Ta2CoIrGe2 (space group Pmc21) by PET-OMat-S (machine-learned potential) => transverse speed of sound in a polycrystal 2.516 km/s, elastic Debye temperature 340.6 K
Fe2NiPt4In (space group Fmmm) by MACE-MPA-0 (machine-learned potential) => transverse speed of sound in a polycrystal 2.124 km/s, elastic Debye temperature 288.4 K
orthorhombic MgPt4Ni2Pd2 (space group Imm2, no. 44) by EAM (force field) => transverse speed of sound in a polycrystal 1.987 km/s, elastic Debye temperature 273.7 K
Ni6CoPt (space group P-6m2) by EAM (force field) => transverse speed of sound in a polycrystal 2.499 km/s, elastic Debye temperature 373.7 K
orthorhombic Zr3Pt2NiGe3 (space group Imm2, no. 44) by DFT (PBEsol) => transverse speed of sound in a polycrystal 2.718 km/s, elastic Debye temperature 343.1 K
hexagonal MoCo5 (space group P-62m, no. 189) by DFT (PBEsol) => transverse speed of sound in a polycrystal 3.630 km/s, elastic Debye temperature 544.5 K
orthorhombic NbV3Mo2Si2 (space group Pmm2, no. 25) by PET-OMat-S (machine-learned potential) => transverse speed of sound in a polycrystal 3.795 km/s, elastic Debye temperature 518.6 K
monoclinic Hf6Ni2CO (space group C2/m, no. 12) by PET-MAD-S 1.6 (machine-learned potential) => transverse speed of sound in a polycrystal 2.513 km/s, elastic Debye temperature 332.7 K
tetragonal Ru2Co8In5Ga (space group I4/mmm, no. 139) by PET-OMat-S (machine-learned potential) => transverse speed of sound in a polycrystal 2.285 km/s, elastic Debye temperature 314.6 K
tetragonal Sc4CoCu3 (space group P4/mmm, no. 123) by r2SCAN meta-GGA => transverse speed of sound in a polycrystal 2.987 km/s, elastic Debye temperature 388.5 K
Zr4ZnCdO (space group P-1) by SevenNet-0 (machine-learned potential) (remark: doubtful: it relaxed to a cell whose proportions differ from the given one's by over 8%) => transverse speed of sound in a polycrystal 2.231 km/s, elastic Debye temperature 277.7 K
monoclinic Zn5In2Te4Se4 (space group C2, no. 5) by PET-OMAD-S+D3(BJ) (machine-learned potential) => transverse speed of sound in a polycrystal 1.913 km/s, elastic Debye temperature 214.5 K
orthorhombic GaAlIn4P3Sb3 (space group Pmm2, no. 25) by r2SCAN meta-GGA => transverse speed of sound in a polycrystal 2.519 km/s, elastic Debye temperature 274.7 K
tetragonal Ca3PBr2Cl (space group P4/mmm, no. 123) by r2SCAN meta-GGA => transverse speed of sound in a polycrystal 3.078 km/s, elastic Debye temperature 333.8 K
orthorhombic La2AlGa (space group Cmcm, no. 63) by PET-OMAD-S (machine-learned potential) => transverse speed of sound in a polycrystal 2.361 km/s, elastic Debye temperature 268.0 K
Ta4Pt4Al3In (space group P-43m) by r2SCAN meta-GGA => transverse speed of sound in a polycrystal 2.603 km/s, elastic Debye temperature 325.9 K
orthorhombic Ca2Hf3ZrIr4 (space group C222, no. 21) by SevenNet-0 (machine-learned potential) => transverse speed of sound in a polycrystal 1.427 km/s, elastic Debye temperature 171.1 K
triclinic In3Ga2AsNSb3 (space group P1, no. 1) by SevenNet-l3i5+D3(BJ) (machine-learned potential) => transverse speed of sound in a polycrystal 1.725 km/s, elastic Debye temperature 193.1 K
Sc2Zr6SO (space group Fm-3m) by r2SCAN meta-GGA => transverse speed of sound in a polycrystal 3.305 km/s, elastic Debye temperature 397.2 K
monoclinic Sr4Ni4Sn7Si (space group Cm, no. 8) by SevenNet-0 (machine-learned potential) => transverse speed of sound in a polycrystal 1.640 km/s, elastic Debye temperature 190.4 K
monoclinic Hf2Nb2CoNiGe4 (space group Cm, no. 8) by PET-OMat-S (machine-learned potential) => transverse speed of sound in a polycrystal 2.715 km/s, elastic Debye temperature 358.9 K
monoclinic OsRuFe2P4 (space group Pm, no. 6) by SevenNet-0 (machine-learned potential) (remark: doubtful: it relaxed to a cell whose proportions differ from the given one's by over 8%) => transverse speed of sound in a polycrystal 2.635 km/s, elastic Debye temperature 380.7 K
rhombohedral BaSr2Cu3As3 (space group R32, no. 155) by r2SCAN meta-GGA => transverse speed of sound in a polycrystal 2.642 km/s, elastic Debye temperature 304.8 K
triclinic Cd2Hg4SeS5 (space group P1, no. 1) by Stillinger-Weber (force field) => transverse speed of sound in a polycrystal 2.018 km/s, elastic Debye temperature 228.3 K